formula  space group  case  theory  frequency of the most intense IR-active phonon from 850 to 1150 cm⁻¹ [cm^-1]  IIR of the most intense line in the range 850–1150 cm⁻¹ [km/mol per formula unit]  volume-normalized sum of IR mode intensities from 850 to 1150 cm⁻¹ [km/mol per Å³]  intensity of the strongest IR band in the 850–1150 cm⁻¹ region relative to the total IR intensity at all frequencies [%]  highest zone-centre vibrational wavenumber excluding the longitudinal-optical (LO) shift [cm^-1]
SrV4O9  P4/n  window: 850 1150  r2SCAN+U  995  2233  13.24  24  1035